DFT results

DFT-PBEsol predicts that CoAg2Al in P3m1 (spins alternating (10-10) planes) (remark: doubtful: it includes the strain energy of another functional's geometry) has a ΔE vs. the FM-initialized calculation of 54.84 meV per Co atom.